With HSE06 ΔSCF on r²SCAN+rVV10 geometries, we obtain for a surface Hf atom (bonded to 7 O, and to Si of the adsorbate; 3.3 Å below the adsorbate-free surface's top heavy atom) beside intact adsorbed SiH2 on amorphous HfO2 surface at a coverage of 6.7 OH per nm² (at a coverage of 0.84/nm²) (remark: its lab check passed, but had no case like this; one small patch, and a learned potential made the glass; its calibration, in a metal, may not carry over; at best metastable, as a reacted form is lower; a bond of the surface opens; less sure for a transition metal in a compound) a core-level Hf 4f7/2 binding energy (from the vacuum level of the adsorbate-free surface, calibrated to one measured line) of 19.91 eV.